DFT results

Task: estimate the r2SCAN meta-GGA result for the La-Co-Sn compound La2Co2Sn (C2/c, no. 15).
Answer: mean Bader basin volume (La) 23.4 Å³, mean Bader basin volume (Co) 19.3 Å³ and mean Bader basin volume (Sn) 29.7 Å³

Q: What does r²SCAN+rVV10 give for the gold aluminum telluride AuAlTe2 (P1, no. 1)?
A: The hole mass (at 14° from [110]) is 0.27 m_e, the hole mass (at 8° from [1−10]) is 0.36 m_e and the hole mass (at 7° from c) is 1.9 m_e.